Simulation summary

DFT-r2SCAN gives amorphous Hf73Sc27 oxide (remark: a learned potential made the glass) a total dielectric constant (electronic + ionic) of 19.2. DFT-r2SCAN gives amorphous aluminum hafnium barium oxide (Hf/(Al+Hf+Ba) = 0.33, Ba/(Al+Hf+Ba) = 0.29) (remark: a learned potential made the glass) a total dielectric constant (electronic + ionic) of 12.9. DFT-r2SCAN predicts that amorphous Hf59Zr41 oxide (remark: a learned potential made the glass) has a total dielectric constant (electronic + ionic) of 20.5. DFT-r2SCAN gives amorphous tantalum hafnium germanium tungsten oxide (Hf/(Ta+Hf+Ge+W) = 0.35, Ge/(Ta+Hf+Ge+W) = 0.22, W/(Ta+Hf+Ge+W) = 0.06) (remark: a learned potential made the glass) a total dielectric constant (electronic + ionic) of 13.9. DFT-r2SCAN gives amorphous In56Sn25W19 oxide (remark: a learned potential made the glass) a total dielectric constant (electronic + ionic) of 15.7. DFT-r2SCAN predicts that amorphous Hf73Nb17La10 oxide (remark: a learned potential made the glass) has a total dielectric constant (electronic + ionic) of 20.8. DFT-r2SCAN predicts that amorphous Ge–Te–Se (22 at.% Ge, 23 at.% Te and 55 at.% Se) (remark: a learned potential made the glass) has a total dielectric constant (electronic + ionic) of 12.5. DFT-r2SCAN gives amorphous Ge–Te–S (40 at.% Ge, 37 at.% Te and 23 at.% S) (remark: a learned potential made the glass) a total dielectric constant (electronic + ionic) of 22.7.